Computed values

* ThCr2Si2-type BaPd$_2$As$_2$: PET-OMAD-S (machine-learned potential) atomic volume 21 Å3/atom
* ordered CaHf$_{0.5}$Zr$_{0.5}$S$_3$ [R3, rhombohedral], neutral zirconium self-interstitial ($\mathrm{Zr_{i}}$), 30-atom supercell, elemental reference states: PET-OMat-S (machine-learned potential) E$_f$ -1.0 eV
* In$_3$PAsSb [Cm, monoclinic]: SCAN (remark: doubtful: it includes the strain energy of another functional's geometry) formation energy -0.3 eV per atom
* calcite calcium carbonate: PBE+D3 electron effective mass m* 1.84 m_e
* NbSiC2 [P63mc]: DFT (LDA) lowest Γ-point phonon frequency excluding acoustic modes (imaginary reported as negative) 83.36 cm^-1
* Zn5Se4Te [I-4m2], Sb substituting for Zn (site 1 of 3), 10% Sb: DFT-PBEsol calculated widest band gap in the vicinity of the Fermi level 0.427 eV, calculated energy separation between the highest filled and lowest empty states 0.000 eV
* Ga$_3$BP$_4$ [R3m, rhombohedral]: PET-OMAD-S (machine-learned potential) VRH shear modulus G 53.54 GPa, Hill-averaged Young's modulus 135.0 GPa, C$_{11}$ 165.6 GPa, C$_{12}$ 59.90 GPa, C$_{13}$ 47.61 GPa, C$_{33}$ 205.9 GPa
* Ge5STe4 [Cm]: DFT (LDA) a-axis length 7.205 Å, b-axis length 4.057 Å, cell parameter along the c axis 16.57 Å, density 6.262 g/cm^3, avg. NN distance r$_{NN}$ 2.703 Å, conventional-cell β 97.50 °
* TiVSi$_2$ [Cmmm, orthorhombic]: PET-OMat-S (machine-learned potential) formation energy -0.4 eV per atom
* niobium phosphide [I4$_1$md, tetragonal]: DFT-PBE (remark: doubtful) calculated energy separation between the highest filled and lowest empty states 0.082 eV
* halite (table salt), (0 0 1) face, 14.0 Å slab: HSE06@PBE conduction band minimum below the vacuum level 1.3 eV; vs experiment: NaCl (Fm-3m): electron affinity 0.5 eV (single crystal, from Ag vacuum threshold minus Ag contact barrier, internal photoemission threshold)
* tungsten(VI) oxide [P4/mmm, tetragonal], neutral oxygen self-interstitial ($\mathrm{O_{i}}$), 32-atom simulation cell, +2% equibiaxial strain parallel to (001): DFT-PBEsol (remark: doubtful: the moment doesn't fit the electron count, so bands are partly filled on this k-mesh) total magnetization of the cell 2.178 μB, maximum local spin moment 1.552 μB
* chalcopyrite-type CuPN$_2$, (1 1 0) face, 7.7 Å slab: DFT (r2SCAN) ionization potential (IP) 5.7 eV
* delta′-niobium mononitride [P6$_3$/mmc, hexagonal]: rVV10 density of electronic states g(E) within roughly 0.2 eV on either side of the Fermi level 0.203 states/eV per atom, Fermi-surface average of v$_F$ 4.374 10⁵ m/s
* NbWSi$_4$ [C2/m, monoclinic]: DFT (r2SCAN) density of electronic states g(E) within roughly 0.2 eV on either side of the Fermi level 0.244 states/eV per atom
* Sn3S2Se4 [P3m1]: r2SCAN+rVV10 calculated widest band gap in the vicinity of the Fermi level 0.853 eV, calculated energy separation between the highest filled and lowest empty states 0.853 eV